Computed values

* CuGaSe<sub>2</sub> (101) [I-42d] covered by Ag<sub>3</sub>PSe<sub>4</sub> (010) [Pmn2<sub>1</sub>]: r2SCAN+rVV10 work of separation 0.26 J/m², shortest distance across 2.30 Å, interface dipole -0.29 eV
* Bi<sub>2</sub>Se<sub>3</sub> (0001) [R-3m] covered by Bi<sub>3</sub>Se<sub>4</sub> (0001) [R-3m]: r2SCAN+rVV10 (remark: this method failed a lab check: work of separation) work of separation 0.32 J/m²
* P63mc GaN(10-10) on P42/mnm SnO2(110): r2SCAN+rVV10 work of separation 1.46 J/m², shortest distance across 1.84 Å, interface dipole -0.99 eV
* Ag (001) bonded to tetragonal zirconia-type HfO<sub>2</sub> (001): r2SCAN+rVV10 (remark: this method failed a lab check: a work of adhesion's change between two substrates) work of separation 0.70 J/m², work of adhesion (at most twice the metal's surface energy) 0.70 J/m², contact angle 117 degrees